Simulation summary

splitting of surface-bound SiHN(C(CH3)(NCH3))(CH3) into surface-bound SiN(C(CH3)(NCH3))(CH3) and one hydrogen adatom on the NiSi(111) face terminated by both nickel and silicon; harmonic transition-state theory on r²SCAN+rVV10//rev-vdW-DF2 (remark: the same calculation in rev-vdW-DF2 missed its lab check on barriers; the surface itself rearranges); log10 of the reverse rate constant in s⁻¹ at 300 °C, per site at unit coverages: 4.3
HCHO(a) → CH2(a) + O(a) step on the C49-TiSi2(021) slab terminated by Si (bulk cell with a < c < b); harmonic transition-state theory on rev-vdW-DF2 (remark: this method missed its lab check on barriers); log10 of the reverse rate constant in s⁻¹ at 300 °C, per site at unit coverages: -2.3; reactive sticking coefficient at 300 °C (log10): 0.0
dissociation of Mo(NH3)Br4* into MoBr4* and NH3* on Mo/N-terminated β-Mo2N(001); harmonic transition-state theory on r²SCAN+rVV10//rev-vdW-DF2 (remark: the same calculation in rev-vdW-DF2 missed its lab check on barriers; may include the slab's own magnetism; the program warned about an electronic state; no saddle was found on the path); log10 of the reverse rate constant in s⁻¹ at 300 °C, per site at unit coverages: 1.8
the reaction SiH3OC(CH3)(CHC(CH3)(O))* → acac* + SiH3* on Si-terminated NiSi2(111), acac: acetylacetonate; harmonic transition-state theory on r²SCAN+rVV10//rev-vdW-DF2 (remark: the same calculation in rev-vdW-DF2 missed its lab check on barriers); log10 of the reverse rate constant in s⁻¹ at 300 °C, per site at unit coverages: 2.2; reactive sticking coefficient at 300 °C (log10): 0.0
H2O* + O* → 2 OH* on the Si-terminated Mo3Si(110) surface; harmonic transition-state theory on optB88-vdW//rev-vdW-DF2 (remark: the same calculation in rev-vdW-DF2 missed its lab check on barriers); log10 of the reverse rate constant in s⁻¹ at 300 °C, per site at unit coverages: 8.8
the reaction CH3C(C)C(CH)CH2* → CH3C(C)C(C)CH2* + H* on Ru(10-15); harmonic transition-state theory on RPBE//rev-vdW-DF2; log10 of the reverse rate constant in s⁻¹ at 300 °C, per site at unit coverages: 5.4
reaction Al(hfac)I* → AlI* + hfac* on Al-terminated θ-CuAl2(001), hfac: hexafluoroacetylacetonate; harmonic transition-state theory on optB88-vdW//rev-vdW-DF2 (remark: the same calculation in rev-vdW-DF2 missed its lab check on barriers; the surface itself rearranges; the saddle has no imaginary mode on a rigid slab); log10 of the reverse rate constant in s⁻¹ at 300 °C, per site at unit coverages: 7.8
Al(CH3)3Br* → Al(CH3)3* + Br* on Al/Sc-terminated Al3Sc(111); harmonic transition-state theory on r²SCAN+rVV10//rev-vdW-DF2 (remark: the same calculation in rev-vdW-DF2 missed its lab check on barriers); log10 of the reverse rate constant in s⁻¹ at 300 °C, per site at unit coverages: 8.6
surface step AlH(CH3)2Cl* + RhCl2* → AlH(CH3)Cl* + Rh(CH3)Cl2* on the Al/Rh-terminated (110) face of RhAl; harmonic transition-state theory on RPBE//rev-vdW-DF2 (remark: the barrier may be far too high, as the path may not begin at the reactant's lowest pose); log10 of the reverse rate constant in s⁻¹ at 300 °C, per site at unit coverages: 0.2
formation of SiCl2OC(CH3)(CHC(CH3)(O))* and Cl* from SiCl3OC(CH3)(CHC(CH3)(O))* on MnP-structured RhSi(011) terminated by Si atoms (axes chosen so that b < a < c); harmonic transition-state theory on optB88-vdW//rev-vdW-DF2 (remark: the same calculation in rev-vdW-DF2 missed its lab check on barriers); log10 of the reverse rate constant in s⁻¹ at 300 °C, per site at unit coverages: -6.4; reactive sticking coefficient at 300 °C (log10): 0.0
Si2H6* → SiH3SiH2* + H* on acac-precovered Ir(111) (3.1 acac/nm²), 1.61 nm² cell, acac: acetylacetonate; harmonic transition-state theory on optB88-vdW//rev-vdW-DF2 (remark: the same calculation in rev-vdW-DF2 missed its lab check on clean surfaces' barriers; the layer rearranges into a lower form than its reference; the layer rearranges into a higher form than its reference, and a lower one may exist; the layer has a lower arrangement that the search missed; the barrier may be too high, as the path starts above the reactants' lowest state; the search may have missed a lower arrangement of the layer; the saddle is mainly another motion than the bond's breaking); log10 of the reverse rate constant in s⁻¹ at 300 °C, per site at unit coverages: -1.9
*RuCl4 → *RuCl3 + *Cl on RuAl(100) (Al-terminated); harmonic transition-state theory on rev-vdW-DF2 (remark: this method missed its lab check on barriers; a bond is so stretched that an adsorbate may be little more than its pieces); log10 of the reverse rate constant in s⁻¹ at 300 °C, per site at unit coverages: 5.1
the reaction Al(CH3)2* + WF6* → Al(CH3)2F* + WF5* on W(110); harmonic transition-state theory on r²SCAN+rVV10//rev-vdW-DF2 (remark: the same calculation in rev-vdW-DF2 missed its lab check on barriers; a bond is so stretched that an adsorbate may be little more than its pieces; only an estimate, as no saddle converged); log10 of the reverse rate constant in s⁻¹ at 300 °C, per site at unit coverages: -10.2
surface reaction TaCl5* + AlH2* ⟶ TaCl4* + AlH2Cl* on the Al-terminated Al3Ta(110) slab; harmonic transition-state theory on r²SCAN+rVV10//rev-vdW-DF2 (remark: the same calculation in rev-vdW-DF2 missed its lab check on barriers; the program warned about an electronic state); log10 of the reverse rate constant in s⁻¹ at 300 °C, per site at unit coverages: -1.0
bond scission of adsorbed Nb(CH3)3 that gives Nb(CH3)2* and CH3* on the Si-terminated (10-12) surface of NbSi2; harmonic transition-state theory on r²SCAN+rVV10//rev-vdW-DF2 (remark: the same calculation in rev-vdW-DF2 missed its lab check on barriers; a bond is so stretched that an adsorbate may be little more than its pieces; an earlier saddle may be higher; only an estimate, as no saddle converged); log10 of the reverse rate constant in s⁻¹ at 300 °C, per site at unit coverages: 4.0
splitting of surface-bound Si2H6 into 2 surface-bound SiH3 fragments on rhodium(111) with a pre-existing chlorine coverage of 6.0 atoms per nm², in-plane cell area 1.01 nm²; harmonic transition-state theory on rev-vdW-DF2 (remark: this method missed its lab check on clean surfaces' barriers; a bond is so stretched that an adsorbate may be little more than its pieces; an adsorbed state may be short-lived; the path may rise further; only an estimate, as no saddle converged; further bonds break past the saddle); log10 of the reverse rate constant in s⁻¹ at 300 °C, per site at unit coverages: -15.5
MoF3* → MoF2* + F* on the Si-terminated tetragonal MoSi2(112) surface; harmonic transition-state theory on r²SCAN+rVV10//rev-vdW-DF2 (remark: the same calculation in rev-vdW-DF2 missed its lab check on barriers; the surface itself rearranges; further bonds break past the saddle); log10 of the reverse rate constant in s⁻¹ at 300 °C, per site at unit coverages: 9.0
the reaction MoF2* → MoF* + F* on Mo(110) precovered with 10.7 C per nm², 1.12 nm² cell; harmonic transition-state theory on r²SCAN+rVV10//rev-vdW-DF2 (remark: the same calculation in rev-vdW-DF2 missed its lab check on clean surfaces' barriers; the surface itself rearranges; the layer rearranges into a lower form than its reference; the layer has a lower arrangement that the search missed; the layer rearranges into a higher form than its reference, and a lower one may exist; may include a further rebuilding of the surface; the saddle is mainly another motion than the bond's breaking); log10 of the reverse rate constant in s⁻¹ at 300 °C, per site at unit coverages: 11.1
the reaction Al(CH3)2* + TiI4* → Al(CH3)2I* + TiI3* on Al-terminated Al3Ti(110); harmonic transition-state theory on rev-vdW-DF2 (remark: this method missed its lab check on barriers; an adsorbate has partly split; the saddle is only one stage's, and another may be higher; DFT didn't follow the whole path; further bonds break past the saddle); log10 of the reverse rate constant in s⁻¹ at 300 °C, per site at unit coverages: 9.8
AlH(CH3)2F* + TiF3* -> Ti(CH3)F3* + AlH(CH3)F* on γ-TiAl(110) with Al termination; harmonic transition-state theory on RPBE//rev-vdW-DF2 (remark: the barrier may be too low, as DFT didn't follow the whole path); log10 of the reverse rate constant in s⁻¹ at 300 °C, per site at unit coverages: 1.3
reaction TaCp(CO)* → Ta(Cp)* + CO* on Si-terminated TaSi2(10-12); harmonic transition-state theory on rev-vdW-DF2 (remark: this method missed its lab check on barriers); log10 of the reverse rate constant in s⁻¹ at 300 °C, per site at unit coverages: 6.8
reaction Co(tmeda)Cl* + Al(CH3)2Cl2* → Co(tmeda)(CH3)Cl* + Al(CH3)Cl2* on Al/Co-terminated CoAl(110), tmeda: tetramethylethylenediamine; harmonic transition-state theory on rev-vdW-DF2 (remark: this method missed its lab check on barriers; the barrier may be far too high, as the path may not begin at the reactant's lowest pose; only an estimate, as no saddle converged); log10 of the reverse rate constant in s⁻¹ at 300 °C, per site at unit coverages: -6.2
Cl loss from SiCl3I* to give SiCl2I* and Cl* on the Si-terminated (210) facet of HfSi (axis convention b < c < a); harmonic transition-state theory on RPBE//rev-vdW-DF2 (remark: it probably has a faster way to split; no saddle was found on the path); log10 of the reverse rate constant in s⁻¹ at 300 °C, per site at unit coverages: 2.6; reactive sticking coefficient at 300 °C (log10): 0.0
the reaction SiCl3I* → SiCl2I* + Cl* on Ni-terminated δ-Ni2Si(100) (axes b < a < c); harmonic transition-state theory on rev-vdW-DF2 (remark: this method missed its lab check on barriers; a bond is so stretched that an adsorbate may be little more than its pieces; the saddle is mainly another motion than the bond's breaking); log10 of the reverse rate constant in s⁻¹ at 300 °C, per site at unit coverages: -3.4
SiCl4* → SiCl3* + Cl* on Co(0001); harmonic transition-state theory on RPBE//rev-vdW-DF2 (remark: DFT didn't follow the whole path); log10 of the reverse rate constant in s⁻¹ at 300 °C, per site at unit coverages: -5.2; reactive sticking coefficient at 300 °C (log10): -15.5
reaction WF6* + Si* → WF5* + SiF* on Si-terminated tetragonal WSi2(112); harmonic transition-state theory on rev-vdW-DF2 (remark: this method missed its lab check on barriers; the surface itself rearranges; DFT didn't follow the whole path); log10 of the reverse rate constant in s⁻¹ at 300 °C, per site at unit coverages: -1.1
reaction Ni(Cp)* → Ni* + (Cp)* on Al/Ni-terminated NiAl(110) precovered with 12.8 Al per nm², in-plane cell area 0.94 nm²; harmonic transition-state theory on r²SCAN+rVV10//rev-vdW-DF2 (remark: the same calculation in rev-vdW-DF2 missed its lab check on clean surfaces' barriers; the surface itself rearranges; the barrier may be too high, as the path starts above the reactants' lowest state; the saddle is mainly another motion than the bond's breaking); log10 of the reverse rate constant in s⁻¹ at 300 °C, per site at unit coverages: 1.4
the reaction SiCl3OC(CH3)(CHC(CH3)(O))* → acac* + SiCl3* on Si-terminated IrSi(011) (axes b < a < c), acac: acetylacetonate; harmonic transition-state theory on r²SCAN+rVV10//rev-vdW-DF2 (remark: the same calculation in rev-vdW-DF2 missed its lab check on barriers); log10 of the reverse rate constant in s⁻¹ at 300 °C, per site at unit coverages: -9.3; reactive sticking coefficient at 300 °C (log10): 0.0
SiClN(CH3)2* → N(CH3)2* + SiCl* step on the ScSi(010) slab with Sc and Si in its terminating layer (bulk axis order c < a < b); harmonic transition-state theory on rev-vdW-DF2 (remark: this method missed its lab check on barriers; a bond is so stretched that an adsorbate may be little more than its pieces; a reactant or product has no intact minimum; further bonds break past the saddle); log10 of the reverse rate constant in s⁻¹ at 300 °C, per site at unit coverages: -0.3
Co(CO)3(NO)* → Co(CO)3* + NO* on Si-terminated CoSi2(111) with 16.1 preadsorbed Si atoms/nm², in-plane cell area 1.12 nm²; harmonic transition-state theory on RPBE//rev-vdW-DF2; log10 of the reverse rate constant in s⁻¹ at 300 °C, per site at unit coverages: 10.4; reactive sticking coefficient at 300 °C (log10): -18.2
reaction Ti(CH3CH(CH3)O)2(NH)* + H* → Ti(CH3CH(CH3)O)(NH)* + CH3CH(CH3)OH* on N/Ti-terminated TiN(100); harmonic transition-state theory on optB88-vdW//rev-vdW-DF2 (remark: the same calculation in rev-vdW-DF2 missed its lab check on barriers; the saddle is only one stage's, and another may be higher; a lower minimum than the products' lies just after the saddle; DFT didn't follow the whole path); log10 of the reverse rate constant in s⁻¹ at 300 °C, per site at unit coverages: 11.2
Ni(CO)3* → Ni(CO)2* + CO* on Ni(111); harmonic transition-state theory on r²SCAN+rVV10//rev-vdW-DF2 (remark: the same calculation in rev-vdW-DF2 missed its lab check on barriers; no saddle was found on the path; a reactant or product has no intact minimum); log10 of the reverse rate constant in s⁻¹ at 300 °C, per site at unit coverages: 13.1